{"compound": "free-standing (10-10)-cut membrane of corundum-structured Al2O3 (R-3c) comprising 12 cationic layers", "system": "indexed on a 4.8 × 4.8 × 13.0 Å cell, at +2% biaxial strain, bare", "method": "r2SCAN+rVV10", "remark": "not checked against measurements", "mean cation–anion bond length in cation layer 1 (numbered from the surface, average of the two faces) [Å]": 1.777, "mean cation–anion bond length in cation layer 2 (numbered from the surface, average of the two faces) [Å]": 1.924, "mean cation–anion bond length in cation layer 3 (numbered from the surface, average of the two faces) [Å]": 1.906, "mean cation–anion bond length in cation layer 4 (numbered from the surface, average of the two faces) [Å]": 1.918, "mean cation–anion bond length in cation layer 5 (numbered from the surface, average of the two faces) [Å]": 1.914, "mean cation–anion bond length in cation layer 6 (numbered from the surface, average of the two faces) [Å]": 1.916}
{"compound": "freestanding polar orthorhombic (Pmn2_1) HfO2 (110) slab with 5 cation layers", "system": "indexed on a 3.4 × 5.1 × 3.8 Å cell, with 2 H2O taken up on each face per 47 Å² cell", "method": "r2SCAN+rVV10", "remark": "not checked against measurements; sensitive to the arrangement of H", "avg. bond length (cation layer no. 1 from the higher-vacuum-level surface) [Å]": 2.123, "avg. bond length (cation layer no. 2 from the higher-vacuum-level surface) [Å]": 2.130, "avg. bond length (cation layer no. 3 from the higher-vacuum-level surface) [Å]": 2.126, "avg. bond length (cation layer no. 4 from the higher-vacuum-level surface) [Å]": 2.131, "avg. bond length (cation layer no. 5 from the higher-vacuum-level surface) [Å]": 2.124}
{"compound": "freestanding (-101)-oriented monoclinic Hf0.5Zr0.5O2 (P21/c) thin film with a thickness of 8 cation layers", "system": "Hf and Zr in alternate planes, at -1.5% biaxial strain, bare", "method": "r2SCAN+rVV10", "remark": "not checked against measurements", "mean cation–anion bond length in cation layer 1 (numbered from the surface, average of the two faces) [Å]": 2.082, "mean cation–anion bond length in cation layer 2 (numbered from the surface, average of the two faces) [Å]": 2.127, "mean cation–anion bond length in cation layer 3 (numbered from the surface, average of the two faces) [Å]": 2.128, "mean cation–anion bond length in cation layer 4 (numbered from the surface, average of the two faces) [Å]": 2.125}
{"compound": "freestanding (011)-oriented monoclinic ZrO2 (P21/c) thin film with a thickness of 10 cation layers", "system": "bare", "method": "r2SCAN+rVV10", "remark": "not checked against measurements", "mean cation–anion bond length in cation layer 1 (numbered from the surface, average of the two faces) [Å]": 2.078, "mean cation–anion bond length in cation layer 2 (numbered from the surface, average of the two faces) [Å]": 2.138, "mean cation–anion bond length in cation layer 3 (numbered from the surface, average of the two faces) [Å]": 2.141, "mean cation–anion bond length in cation layer 4 (numbered from the surface, average of the two faces) [Å]": 2.145, "mean cation–anion bond length in cation layer 5 (numbered from the surface, average of the two faces) [Å]": 2.144}
{"compound": "7-cation-layer unsupported (100) slab of anatase TiO2 (space group I41/amd)", "system": "bare", "method": "r2SCAN+rVV10", "remark": "not checked against measurements", "mean cation–anion bond length in cation layer 1 (numbered from the surface, average of the two faces) [Å]": 1.881, "mean cation–anion bond length in cation layer 2 (numbered from the surface, average of the two faces) [Å]": 1.952, "mean cation–anion bond length in cation layer 3 (numbered from the surface, average of the two faces) [Å]": 1.937, "mean cation–anion bond length in cation layer 4 (numbered from the surface, average of the two faces) [Å]": 1.956}
{"compound": "a free-standing (100) film of 8 cation layers cut from rock salt (Fm-3m) MgO", "system": "2×2 cell, with 5 H2O taken up on each face per 35 Å² cell", "method": "r2SCAN+rVV10", "remark": "not checked against measurements", "mean cation–anion bond length in cation layer 1 (numbered from the surface, average of the two faces) [Å]": 2.104, "mean cation–anion bond length in cation layer 2 (numbered from the surface, average of the two faces) [Å]": 2.090, "mean cation–anion bond length in cation layer 3 (numbered from the surface, average of the two faces) [Å]": 2.095, "mean cation–anion bond length in cation layer 4 (numbered from the surface, average of the two faces) [Å]": 2.093}